Relaxed structures from a DFT study of interstitial Mo in BiSbTe3 (P2/m)

They can include metastable forms and reference structures, such as a clean host or a free molecule. Learned potentials proposed many of the starting structures, and made any amorphous part.

A periodic cell (Bi10MoSb10Te30, charge +4, net moment 2 μB), relaxed in HSE06:
51
Lattice="-7.5259 8.6777 0.0044 5.0161 4.3389 10.3884 2.5098 8.6777 -10.3928" pbc="T T T"
Sb 1.15 10.648 -8.502
Bi -2.507 13.158 -8.172
Te 0.13 12.863 -6.763
Te 0.027 8.657 -6.717
Te 3.865 10.719 -6.463
Te -3.727 15.38 -6.529
Mo -1.873 17.387 -5.597
Te -1.329 15.383 -3.855
Te -1.294 19.4 -3.826
Te -1.192 6.521 -3.739
Te -1.276 10.805 -3.718
Te -5.2 12.964 -3.674
Te 2.276 13.107 -3.689
Te 2.439 8.705 -3.588
Sb 1.146 15.323 -2.23
Sb -6.355 10.676 -2.147
Sb 1.235 6.524 -1.963
Bi -2.496 8.599 -1.98
Sb 1.1 10.862 -2.036
Bi -2.717 12.883 -2.004
Bi 4.841 13.147 -1.926
Bi -2.579 17.377 -1.801
Te -3.748 10.892 -0.071
Te 7.388 12.928 -0.125
Te 0.018 4.335 0.024
Te -3.8 6.475 0.043
Te -0.022 8.666 -0.023
Te -0.013 13.056 0.04
Te 3.799 15.186 0.026
Te 3.702 6.462 0.052
Te 3.737 10.879 0.117
Te -0.007 17.363 0.102
Sb -1.196 6.216 1.824
Bi -5.16 8.683 1.917
Sb 6.074 10.846 1.858
Sb -1.14 11.14 1.868
Sb -1.232 15.331 2.048
Bi 2.391 8.625 2.072
Bi 2.647 4.316 2.16
Bi 2.419 13.115 2.151
Te 1.163 6.402 3.717
Te 5.035 8.712 3.675
Te 1.162 10.877 3.732
Te -2.348 13.057 3.735
Te -2.12 8.71 3.812
Te 1.157 15.264 3.828
Te -0.051 8.677 6.624
Te 3.736 6.503 6.651
Te -0.118 12.931 6.68
Sb -1.321 10.707 8.277
Bi 2.633 8.732 8.384

A periodic cell (Bi10MoSb10Te30, charge +2, net moment 2 μB), relaxed in HSE06:
51
Lattice="-7.5259 8.6777 0.0044 5.0161 4.3389 10.3884 2.5098 8.6777 -10.3928" pbc="T T T"
Sb 1.269 10.753 -8.373
Bi -2.456 13.039 -8.344
Te 0.091 8.685 -6.707
Te 0.141 12.926 -6.747
Te 3.712 10.929 -6.504
Te -3.815 15.093 -6.538
Mo -2.498 17.352 -5.418
Te -1.172 6.501 -3.762
Te 2.608 8.667 -3.767
Te -1.294 15.307 -3.782
Te -1.294 19.43 -3.775
Te -1.195 10.861 -3.724
Te -5.162 12.918 -3.696
Te 2.349 13.143 -3.671
Sb -6.321 10.735 -2.086
Sb 1.266 15.31 -2.072
Sb 1.262 6.399 -2.013
Bi -2.429 8.649 -2.034
Sb 1.215 10.978 -1.999
Bi -2.611 12.933 -2.007
Bi 4.983 13.039 -2.003
Bi -2.516 17.363 -1.892
Te -3.8 6.489 -0.065
Te 0.018 4.421 -0.017
Te 0.006 8.663 -0.024
Te -3.724 10.883 -0.048
Te 0.014 12.934 -0.043
Te 7.472 12.959 -0.032
Te -3.783 15.137 0.029
Te 3.776 15.182 -0.039
Te 3.781 10.871 0.063
Te 0.02 17.389 0.067
Sb -1.199 6.402 1.931
Sb 6.267 10.897 1.929
Sb -1.228 10.955 1.92
Bi 2.606 4.373 2.023
Bi 2.465 8.695 2.015
Bi -4.999 8.717 2.099
Bi 2.475 13.039 2.052
Sb -1.23 15.279 2.075
Te 1.182 6.481 3.688
Te -2.444 8.684 3.717
Te 5.087 8.661 3.672
Te 1.195 10.86 3.719
Te -2.373 13.029 3.682
Te 1.212 15.209 3.755
Te 3.803 6.466 6.624
Te -0.054 8.706 6.688
Te -0.092 12.984 6.721
Bi 2.558 8.686 8.358
Sb -1.223 10.787 8.441

A periodic cell (Bi10MoSb10Te30, charge +1, net moment 1 μB), relaxed in HSE06:
51
Lattice="-7.5259 8.6777 0.0044 5.0161 4.3389 10.3884 2.5098 8.6777 -10.3928" pbc="T T T"
Te 2.517 8.691 -10.363
Sb 1.254 10.833 -8.374
Bi -2.506 13.078 -8.333
Te 0.083 8.666 -6.75
Te 3.704 10.856 -6.651
Te 0.099 12.986 -6.721
Te -3.833 15.171 -6.652
Te -1.152 6.522 -3.753
Te 2.434 8.68 -3.672
Te -1.214 10.806 -3.734
Te -5.125 13.024 -3.655
Te 2.419 12.976 -3.677
Te -1.253 15.052 -3.736
Bi -2.501 8.616 -2.063
Bi -2.547 12.92 -2.056
Sb 1.266 10.801 -1.981
Bi 5.039 13.095 -2.031
Sb 1.176 15.012 -2.015
Bi -2.469 17.247 -2.041
Sb 1.254 6.568 -1.944
Sb -6.319 10.943 -1.923
Te 0 4.303 -0.068
Te 0.041 13.075 -0.07
Te 3.786 15.136 -0.05
Te -3.781 6.513 0.021
Te 3.774 6.537 -0.006
Te -0.034 8.661 -0.033
Te -3.784 10.81 0.036
Te 3.767 10.832 -0.028
Te 0.001 17.331 0.02
Bi 2.509 8.64 1.946
Sb 6.283 10.877 1.948
Bi 2.508 13.12 1.946
Bi 2.436 4.303 1.976
Bi -5.037 8.702 2.033
Sb -1.169 15.331 2.008
Sb -1.205 6.574 2.079
Sb -1.248 11.051 2.127
Te 5.103 8.686 3.635
Te 1.211 6.491 3.72
Te -2.451 13.104 3.717
Te 1.217 15.21 3.741
Te 1.336 10.871 3.784
Te -2.509 8.445 3.886
Mo -1.241 10.754 4.899
Te -3.598 10.802 6.593
Te 3.798 6.567 6.657
Te -0.143 8.835 6.673
Te -0.177 12.89 6.668
Bi 2.52 8.752 8.283
Sb -1.255 10.848 8.52

A periodic cell (Bi10MoSb10Te30, charge +3, net moment 3 μB), relaxed in DD-RSH-CAM:
51
Lattice="-7.5259 8.6777 0.0044 5.0161 4.3389 10.3884 2.5098 8.6777 -10.3928" pbc="T T T"
Te 2.5 8.725 -10.316
Sb 1.216 10.85 -8.351
Bi -2.473 13.123 -8.275
Te 0.062 8.673 -6.665
Te 0.133 13.032 -6.664
Te 3.678 10.85 -6.58
Te -3.799 15.227 -6.588
Te -1.154 6.515 -3.78
Te -1.194 10.822 -3.768
Te -1.242 15.136 -3.768
Te 2.463 8.688 -3.697
Te -5.123 13.006 -3.709
Te 2.418 13.035 -3.67
Bi -2.523 12.928 -2.079
Sb 1.305 6.508 -2.034
Bi -2.391 8.637 -2.012
Sb 1.299 10.818 -2.01
Sb -6.395 10.9 -2.013
Bi 4.982 13.118 -1.977
Sb 1.112 15.059 -1.986
Bi -2.503 17.24 -1.965
Te 0.033 8.638 -0.052
Te 0.03 13.072 -0.062
Te 0.005 4.339 0.019
Te -3.74 6.536 0.047
Te 3.762 6.511 0.011
Te -3.767 10.829 -0.026
Te 3.773 10.851 0.018
Te 3.782 15.196 0.021
Te -0.007 17.316 0.083
Sb -1.236 10.821 1.755
Sb -1.109 6.432 1.997
Bi 2.567 8.585 2.014
Sb 6.244 10.892 2.026
Bi 2.517 13.146 2.011
Sb -1.098 15.33 2
Bi 2.493 4.233 2.08
Bi -5.107 8.737 2.065
Te -2.337 8.755 3.62
Te -2.354 12.901 3.628
Te 5.129 8.669 3.698
Te 1.157 10.863 3.7
Te 1.268 6.45 3.767
Te 1.254 15.255 3.796
Mo -1.255 10.853 5.209
Te 3.756 6.572 6.64
Te -3.657 10.842 6.721
Te -0.137 8.809 6.785
Te -0.143 12.955 6.789
Bi 2.543 8.792 8.353
Sb -1.26 10.877 8.648

A periodic cell (Bi10MoSb10Te30, charge +2, net moment 4 μB), relaxed in DD-RSH-CAM:
51
Lattice="-7.5259 8.6777 0.0044 5.0161 4.3389 10.3884 2.5098 8.6777 -10.3928" pbc="T T T"
Sb 1.209 10.8 -8.455
Bi -2.448 13.043 -8.35
Te 0.086 8.71 -6.702
Te 3.737 10.806 -6.697
Te 0.135 12.945 -6.727
Te -3.771 15.24 -6.644
Mo -2.515 17.369 -5.209
Te -1.183 6.524 -3.791
Te -1.196 10.883 -3.768
Te 2.544 8.697 -3.711
Te -5.142 12.997 -3.724
Te 2.359 13.118 -3.695
Te -1.246 15.255 -3.723
Bi -2.45 8.684 -2.057
Sb -6.302 10.778 -2.089
Bi -2.568 13.003 -2.075
Bi 4.94 13.024 -2.064
Sb 1.249 6.432 -1.993
Sb 1.204 10.966 -1.988
Sb 1.283 15.264 -1.97
Bi -2.518 17.36 -1.816
Te -3.77 6.485 -0.082
Te 7.465 13.003 -0.074
Te -0.002 4.417 -0.011
Te 3.748 6.495 0.012
Te -0.007 8.691 -0.016
Te -3.764 10.889 -0.039
Te -0.014 12.966 -0.016
Te 3.753 15.201 -0.017
Te 0.043 17.397 0.041
Te 3.753 10.901 0.054
Bi -5.026 8.705 1.794
Sb 6.211 10.929 1.941
Sb -1.224 6.418 1.953
Bi 2.433 8.701 2.033
Sb -1.266 10.956 1.962
Bi 2.551 4.382 2.05
Bi 2.444 13.059 2.088
Sb -1.241 15.286 2.061
Te 1.177 6.501 3.74
Te -2.562 8.687 3.681
Te 5.088 8.707 3.673
Te -2.399 13.065 3.699
Te 1.167 10.861 3.763
Te 1.202 15.247 3.781
Te 3.796 6.477 6.58
Te -3.774 10.824 6.622
Te -0.102 8.673 6.671
Te -0.089 13.015 6.685
Bi 2.556 8.666 8.277
Sb -1.216 10.795 8.411

A periodic cell (Bi10MoSb10Te30, charge +1, net moment 1 μB), relaxed in DD-RSH-CAM:
51
Lattice="-7.5259 8.6777 0.0044 5.0161 4.3389 10.3884 2.5098 8.6777 -10.3928" pbc="T T T"
Te 2.516 8.696 -10.349
Sb 1.235 10.812 -8.41
Bi -2.504 13.058 -8.315
Te 0.092 8.652 -6.734
Te 0.096 12.983 -6.696
Te 3.68 10.835 -6.635
Te -3.826 15.157 -6.625
Te -1.14 6.558 -3.769
Te -1.24 10.807 -3.766
Te -1.285 15.028 -3.787
Te 2.443 8.683 -3.708
Te 2.427 12.973 -3.719
Te -5.148 13.058 -3.657
Bi -2.523 8.618 -2.085
Bi 5.061 13.084 -2.054
Bi -2.463 17.239 -2.071
Sb 1.278 10.793 -2.007
Bi -2.558 12.92 -2.049
Sb 1.165 14.996 -2.043
Sb 1.256 6.589 -1.935
Sb -6.336 10.987 -1.897
Te -0.01 4.322 -0.079
Te 0.07 13.104 -0.117
Te 3.788 15.157 -0.095
Te -3.777 6.501 0.03
Te -0.06 8.71 0.006
Te 3.768 10.831 -0.046
Te -3.749 15.201 -0.015
Te -0.008 17.302 0.035
Te -3.75 10.817 0.093
Sb 6.29 10.854 1.944
Bi 2.451 4.277 2.034
Bi 2.501 8.626 1.973
Bi 2.519 13.089 1.989
Sb -1.154 15.3 2.002
Sb -1.246 6.568 2.09
Bi -4.981 8.689 2.086
Sb -1.174 11.099 2.127
Te 5.104 8.666 3.649
Te 1.195 6.494 3.754
Te 1.392 10.845 3.822
Te -2.504 13.125 3.818
Te 1.221 15.182 3.785
Te -2.488 8.45 3.979
Mo -1.224 10.795 4.795
Te 3.813 6.582 6.623
Te -0.194 8.896 6.611
Te -3.565 10.8 6.559
Te -0.216 12.85 6.65
Bi 2.488 8.749 8.229
Sb -1.265 10.859 8.525

A periodic cell (Bi10MoSb10Te30), relaxed in DD-RSH-CAM:
51
Lattice="-7.5259 8.6777 0.0044 5.0161 4.3389 10.3884 2.5098 8.6777 -10.3928" pbc="T T T"
Te 2.505 8.691 -10.369
Sb 1.24 10.798 -8.448
Bi -2.505 13.042 -8.332
Te 0.105 8.648 -6.753
Te 3.671 10.849 -6.653
Te 0.101 12.98 -6.71
Te -3.817 15.146 -6.624
Te -1.247 10.81 -3.762
Te -1.296 15.026 -3.802
Te -1.104 6.563 -3.736
Te 2.441 8.669 -3.699
Te 2.428 12.958 -3.725
Te -5.16 13.075 -3.649
Bi -2.556 8.621 -2.109
Sb 1.177 14.975 -2.053
Bi -2.448 17.242 -2.083
Sb 1.263 10.787 -2.008
Bi -2.572 12.943 -2.032
Bi 5.085 13.075 -2.046
Sb 1.243 6.604 -1.912
Sb -6.337 10.998 -1.896
Te -0.029 4.319 -0.09
Te 3.772 10.829 -0.054
Te 0.071 13.095 -0.119
Te 3.767 15.152 -0.12
Te -3.795 6.511 0.033
Te -0.069 8.73 0.01
Te -3.713 15.201 -0.015
Te -0.004 17.295 0.026
Te -3.758 10.825 0.115
Sb 6.302 10.849 1.931
Bi 2.478 4.307 2.048
Bi 2.476 8.682 1.989
Bi 2.506 13.029 2.012
Sb -1.185 15.281 2
Sb -1.256 6.569 2.115
Bi -4.946 8.688 2.126
Sb -1.213 11.096 2.16
Te 5.104 8.667 3.639
Te 1.187 6.521 3.767
Te 1.219 15.162 3.776
Te 1.475 10.829 3.918
Te -2.535 13.138 3.859
Te -2.479 8.486 3.992
Mo -1.183 10.788 4.746
Te -3.571 10.803 6.528
Te 3.819 6.593 6.631
Te -0.178 8.902 6.563
Te -0.228 12.841 6.615
Bi 2.483 8.741 8.264
Sb -1.274 10.839 8.48

A periodic cell (Bi10MoSb10Te30, charge +4), relaxed in DD-RSH-CAM:
51
Lattice="-7.5259 8.6777 0.0044 5.0161 4.3389 10.3884 2.5098 8.6777 -10.3928" pbc="T T T"
Sb 1.183 10.672 -8.476
Bi -2.509 13.138 -8.166
Te 0.033 8.662 -6.693
Te 0.124 12.869 -6.725
Te -3.743 15.364 -6.51
Te 3.843 10.725 -6.437
Mo -1.901 17.383 -5.597
Te -1.353 15.371 -3.877
Te -1.311 19.423 -3.864
Te -1.195 6.521 -3.776
Te -1.282 10.808 -3.752
Te -5.201 12.966 -3.701
Te 2.278 13.102 -3.71
Te 2.452 8.706 -3.628
Sb 1.152 15.311 -2.211
Sb -6.356 10.693 -2.141
Sb 1.234 6.511 -1.979
Bi -2.499 8.607 -2.003
Sb 1.112 10.866 -2.039
Bi -2.697 12.895 -2.026
Bi 4.84 13.13 -1.937
Bi -2.584 17.386 -1.815
Te -3.748 10.895 -0.066
Te 7.393 12.937 -0.109
Te 0.026 4.336 0.027
Te -3.801 6.476 0.049
Te 3.708 6.467 0.047
Te -0.027 8.663 -0.008
Te -0.017 13.059 0.024
Te 3.787 15.181 0.006
Te 3.731 10.88 0.11
Te -0.009 17.358 0.1
Sb -1.196 6.238 1.855
Bi -5.129 8.691 1.919
Sb 6.102 10.854 1.891
Sb -1.15 11.116 1.882
Bi 2.406 8.636 2.083
Sb -1.235 15.309 2.061
Bi 2.628 4.315 2.164
Bi 2.427 13.113 2.151
Te 5.046 8.707 3.706
Te 1.173 6.412 3.752
Te -2.128 8.707 3.802
Te 1.168 10.872 3.759
Te -2.358 13.04 3.762
Te 1.166 15.255 3.86
Te 3.728 6.495 6.62
Te -0.044 8.68 6.606
Te -0.121 12.939 6.658
Sb -1.327 10.711 8.268
Bi 2.624 8.719 8.363

A periodic cell (Bi10MoSb10Te30, charge +4, net moment 2 μB), relaxed in DD-RSH-CAM with forces of up to 0.13 eV/Å left:
51
Lattice="-7.5259 8.6777 0.0044 5.0161 4.3389 10.3884 2.5098 8.6777 -10.3928" pbc="T T T"
Sb 1.168 10.716 -8.468
Bi -2.444 13.039 -8.284
Te 0.063 8.668 -6.708
Te 0.153 12.905 -6.704
Te 3.739 10.771 -6.609
Te -3.763 15.258 -6.614
Mo -2.477 17.39 -5.145
Te -1.169 6.511 -3.79
Te -1.206 10.879 -3.752
Te -1.267 15.206 -3.817
Te 2.599 8.7 -3.675
Te -5.16 12.961 -3.729
Te 2.325 13.132 -3.73
Bi -2.435 8.65 -2.052
Sb -6.311 10.729 -2.138
Sb 1.203 15.302 -2.108
Sb 1.234 6.393 -1.98
Sb 1.173 10.966 -1.99
Bi -2.621 12.967 -2.023
Bi 4.895 13.053 -2.038
Bi -2.547 17.358 -1.737
Te -3.774 6.477 -0.062
Te 7.436 12.985 -0.07
Te 0.013 4.418 -0.01
Te 0.011 8.686 -0.029
Te -3.762 10.879 -0.043
Te -0.011 12.947 -0.019
Te 3.749 15.195 0.014
Te 3.732 6.464 0.065
Te 3.758 10.872 0.075
Te 0.063 17.376 0.062
Bi -5.037 8.662 1.815
Sb 6.192 10.896 1.926
Sb -1.231 6.363 1.968
Sb -1.267 10.967 1.961
Bi 2.576 4.331 2.107
Bi 2.397 8.675 2.098
Bi 2.403 13.056 2.123
Sb -1.252 15.306 2.101
Te -2.609 8.669 3.667
Te 5.077 8.704 3.712
Te -2.374 13.055 3.732
Te 1.165 6.457 3.771
Te 1.14 10.849 3.793
Te 1.206 15.237 3.828
Te 3.773 6.461 6.57
Te -0.081 8.703 6.635
Te -3.777 10.84 6.649
Te -0.081 12.979 6.656
Bi 2.573 8.658 8.286
Sb -1.225 10.772 8.38

A periodic cell (Bi10MoSb10Te30, charge +2, net moment 2 μB), relaxed in DD-RSH-CAM:
51
Lattice="-7.5259 8.6777 0.0044 5.0161 4.3389 10.3884 2.5098 8.6777 -10.3928" pbc="T T T"
Sb 1.269 10.756 -8.377
Bi -2.455 13.036 -8.331
Te 0.095 8.68 -6.686
Te 0.144 12.926 -6.723
Te 3.711 10.933 -6.489
Te -3.819 15.089 -6.515
Mo -2.496 17.354 -5.413
Te -1.175 6.505 -3.792
Te 2.586 8.671 -3.781
Te -1.2 10.863 -3.755
Te -1.284 15.296 -3.798
Te -1.286 19.445 -3.794
Te -5.161 12.926 -3.719
Te 2.346 13.142 -3.693
Sb -6.324 10.741 -2.089
Sb 1.268 15.308 -2.064
Sb 1.26 6.405 -2.019
Bi -2.435 8.651 -2.049
Sb 1.218 10.971 -2.006
Bi -2.604 12.936 -2.02
Bi 4.979 13.04 -2.018
Bi -2.517 17.363 -1.896
Te -3.791 6.49 -0.057
Te 0.019 4.407 -0.017
Te 0.005 8.663 -0.023
Te -3.729 10.878 -0.048
Te 0.013 12.948 -0.041
Te 7.476 12.965 -0.032
Te -3.778 15.141 0.029
Te 3.777 15.185 -0.037
Te 3.775 10.871 0.057
Te 0.017 17.383 0.066
Sb -1.201 6.408 1.941
Sb -1.227 10.948 1.926
Sb 6.268 10.893 1.941
Bi 2.599 4.371 2.034
Bi 2.468 8.694 2.028
Bi -5 8.714 2.082
Bi 2.477 13.038 2.066
Sb -1.228 15.269 2.082
Te 1.191 6.481 3.719
Te -2.433 8.683 3.732
Te 5.091 8.662 3.694
Te 1.198 10.857 3.747
Te -2.375 13.02 3.707
Te 1.219 15.206 3.786
Te 3.795 6.467 6.591
Te -0.058 8.71 6.667
Te -0.095 12.985 6.699
Bi 2.556 8.686 8.34
Sb -1.226 10.791 8.435

A periodic cell (Bi10MoSb10Te30, charge +1, net moment 3 μB), relaxed in DD-RSH-CAM:
51
Lattice="-7.5259 8.6777 0.0044 5.0161 4.3389 10.3884 2.5098 8.6777 -10.3928" pbc="T T T"
Te 2.518 8.693 -10.362
Sb 1.255 10.834 -8.37
Bi -2.505 13.072 -8.318
Te 0.085 8.66 -6.73
Te 0.103 12.983 -6.696
Te 3.709 10.853 -6.621
Te -3.828 15.171 -6.621
Te -1.154 6.524 -3.78
Te -1.219 10.807 -3.763
Te -1.255 15.059 -3.769
Te 2.431 8.684 -3.694
Te -5.129 13.027 -3.68
Te 2.417 12.982 -3.699
Bi -2.501 8.62 -2.069
Bi -2.547 12.924 -2.068
Bi -2.473 17.248 -2.051
Sb 1.253 6.565 -1.952
Sb 1.264 10.807 -1.987
Bi 5.037 13.091 -2.043
Sb 1.178 15.022 -2.02
Sb -6.316 10.936 -1.932
Te -0.004 4.309 -0.064
Te 0.034 13.068 -0.065
Te -3.779 6.511 0.023
Te 3.775 6.53 -0.005
Te -0.032 8.664 -0.031
Te -3.785 10.812 0.033
Te 3.767 10.832 -0.027
Te 3.784 15.145 -0.049
Te 0.006 17.332 0.019
Bi 2.435 4.305 1.987
Bi 2.51 8.64 1.959
Bi -5.036 8.699 2.045
Sb 6.284 10.872 1.954
Bi 2.51 13.116 1.958
Sb -1.17 15.322 2.01
Sb -1.202 6.566 2.077
Sb -1.252 11.041 2.108
Te 1.216 6.492 3.749
Te 5.107 8.681 3.655
Te -2.454 13.11 3.717
Te 1.349 10.872 3.807
Te 1.219 15.203 3.772
Te -2.506 8.446 3.895
Mo -1.236 10.758 4.907
Te 3.794 6.563 6.628
Te -3.618 10.803 6.572
Te -0.142 8.825 6.672
Te -0.175 12.909 6.658
Bi 2.524 8.749 8.278
Sb -1.26 10.851 8.521
